Simulation summary

[DFT-r2SCAN] AuCu₈ intermetallic (I4/mmm): average DOS within approximately ±0.2 eV of the Fermi level = 0.284 states/eV per atom
[DFT-HSE06] CrIr4, (110) film, about 8 Å thick ({210} on the underlying cubic axes), with Co for the outermost Ir: average DOS within approximately ±0.2 eV of the Fermi level = 0.514 states/eV per atom, spin polarization ratio near the Fermi energy = 30.19 %, largest on-site spin moment = 3.042 μB
[optPBE-vdW] Au5Cu, (010) film, about 8 Å thick ({11-20} on the underlying hexagonal axes), with Ag for the outermost Au (remark: doubtful): average DOS within approximately ±0.2 eV of the Fermi level = 0.385 states/eV per atom
[DFT-PBEsol] Pt₅Ni₄ intermetallic (I4/mmm), (110)-oriented surface, 5.7 Å thick film: average DOS within approximately ±0.2 eV of the Fermi level = 1.640 states/eV per atom, spin polarization ratio near the Fermi energy = -39.73 %, largest on-site spin moment = 0.802 μB
[DFT-r2SCAN] Y6RhZn5 (Cmmm), (010) surface, 14.8 Å film: average DOS within approximately ±0.2 eV of the Fermi level = 0.686 states/eV per atom
[DFT-HSE06] Pd₆Ge₂S(10-10) (P-62m), 12.0 Å thick film: average DOS within approximately ±0.2 eV of the Fermi level = 0.335 states/eV per atom
[HSEsol] MgScAu2 (P63/mmc), (10-10) surface, 11.8 Å film: average DOS within approximately ±0.2 eV of the Fermi level = 0.474 states/eV per atom
[optPBE-vdW] Ti₂Pt₃Zn₂ intermetallic (R-3m), (0001)-oriented surface, 6.6 Å thick film: average DOS within approximately ±0.2 eV of the Fermi level = 0.634 states/eV per atom
[DFT-HSE06] Ta₃Cu₂Al₃ intermetallic (P3m1), (11-20)-oriented surface, 8.7 Å thick film: average DOS within approximately ±0.2 eV of the Fermi level = 0.419 states/eV per atom
[r²SCAN+SOC] TiW₂ intermetallic (I4/mmm): average DOS within approximately ±0.2 eV of the Fermi level = 0.895 states/eV per atom, ⟨v_F⟩ = 4.395 10⁵ m/s
[DFT-PBEsol] La₂AgAs (lanthanum silver arsenide) (Cmcm): average DOS within approximately ±0.2 eV of the Fermi level = 0.681 states/eV per atom
[vdW-DF-cx] Au₂ZnAl₂ intermetallic (Pmmn), (010)-oriented surface, 8.7 Å thick film: average DOS within approximately ±0.2 eV of the Fermi level = 0.346 states/eV per atom